Calculated properties

Cu1 O8 P2 Zn2 in P$\bar{1}$ by HSE => calculated band gap 4.0 eV
V1 W1 in P2$_{1}$/m by r²SCAN => calculated band gap 0.0 eV
Ce1 Cl8 Cs1 Sn2 in P$\bar{1}$ by HSE => calculated band gap 4.2 eV
Ba5 Ga1 O11 Pt2 in Pnma by HSE => calculated band gap 0.8 eV
LuSCl in Pmmn by HSE => calculated band gap 3.9 eV
Hf2 Ni2 Ti3 in C2/m by r²SCAN => calculated band gap 0.0 eV
Cu2 O4 Pd1 in P$\bar{1}$ by HSE => calculated band gap 1.2 eV
Li4MgTeO6 in C2 by HSE => calculated band gap 5.4 eV
Bi1 Fr2 I6 Na1 in Fm$\bar{3}$m by HSE => calculated band gap 3.0 eV
Rb2MoBr6 in Fm-3m by HSE => calculated band gap 1.0 eV
Co2 Ga1 V1 in P4/mmm by r²SCAN => calculated band gap 0.0 eV
Pt2 Sn1 Ti1 in Cmcm by HSE => calculated band gap 0.0 eV
NiRhPdAl in F-43m by r²SCAN => calculated band gap 0.0 eV
Co1 H4 Yb1 in Cmcm by HSE => calculated band gap 0.0 eV
F8 Li2 U1 Y1 in I$\bar{4}$ by HSE => calculated band gap 3.2 eV
Ru3 Sc2 V1 in Cmmm by r²SCAN => calculated band gap 0.0 eV
Am1 N2 O2 Si2 in P1 by r²SCAN => calculated band gap 0.4 eV
K3Tl2Br5 in C2/m by HSE => calculated band gap 4.5 eV
Sc1 Ti3 in Pmmn by r²SCAN => calculated band gap 0.0 eV
As6 Ca3 Hf2 Ti1 in C2/m by r²SCAN => calculated band gap 0.0 eV
Al6 Cu1 Si2 in P$\bar{6}$2m by r²SCAN => calculated band gap 0.0 eV
Ba3 O4 P2 Se4 in P$\bar{1}$ by HSE => calculated band gap 2.3 eV
Mg1 Te3 Y2 in R$\bar{3}$c by HSE => calculated band gap 0.0 eV
C$_{11}$H$_{12}$CuMoN$_{2}$O$_{9}$P$_{2}$ in P$\bar{1}$ by r²SCAN+rVV10 => calculated band gap 1.9 eV